DFT results

Task: estimate the DFT-LDA result for Sn₃AsTe₂ in #139.
Answer: isotropic shear modulus μ (Hill approximation) 21.92 GPa, E_VRH 57.81 GPa, C11 88.52 GPa, C12 63.81 GPa, C13 19.52 GPa and C33 99.95 GPa

Task: estimate the HSE result for Pd substituting for Zr (Pd_Zr) in CdI2-type zirconium ditelluride (1 in 9).
Answer: density of electronic states g(E) within roughly 0.4 eV on either side of the Fermi level 0.223 states/eV per atom

Task: estimate the GGA-PBEsol result for the (100) surface of ScInCrF6 in C2 (8.7 Å film).
Answer: largest atomic spin magnetic moment 3.104 μB

Q: What does r²SCAN give for a neutral Cu vacancy in CuO in I4/m (32-atom cell)?
A: The density of electronic states g(E) within roughly 0.4 eV on either side of the Fermi level is 0.501 states/eV per atom.

Q: What does GGA-PBEsol give for Sn₃Ge₂Si₇ in #8?
A: The E_form is 0.10 eV/atom.

Q: What does r²SCAN give for neutral Sn on the Ga site (Sn_Ga) in ZnGaSnSb₃ (zinc gallium tin antimonide) in #44 (30-atom cell)?
A: The avg. 1NN radial relaxation around the defect (+ outward, − inward) is 0.163 Å and the largest host-atom relaxation distance is 0.170 Å.

Q: What does optB88-vdW give for Ru substituting for W in delta-WN in P-6m2 (1 in 18)?
A: The density of electronic states g(E) within roughly 0.4 eV on either side of the Fermi level is 0.460 states/eV per atom.

Task: estimate the r²SCAN result for BaRuAsF in #129.
Answer: lattice parameter along the a axis 4.201 Å, unit-cell parameter c 9.312 Å, theoretical density 6.715 g/cc, mean nearest-neighbor separation 2.530 Å and average bond length from As to its 4 closest atoms 2.437 Å

Q: What does OFR2 give for In substituting for Ta (In_Ta) (3-fold site) in Ta₃AlC₂ (tantalum aluminum carbide) in #194 (1 in 24) (remark: doubtful: it includes the strain energy of another functional's geometry)?
A: The substitution energy is 3.80 eV.

Task: estimate the HSEsol result for Sr5AgO6 in C2/m.
Answer: calculated energy band gap 0.00 eV

Q: What does HSE give for the (110) facet of ScAgZn₂ intermetallic in #225 (9.0 Å film)?
A: The calculated energy band gap is 0.00 eV.

Task: estimate the r²SCAN result for the (110) surface of NiFe in I41/amd (9.9 Å film).
Answer: density of electronic states g(E) within roughly 0.2 eV on either side of the Fermi level 0.769 states/eV per atom, spin polarisation in the vicinity of the Fermi level -63.99 % and largest atomic spin magnetic moment 3.266 μB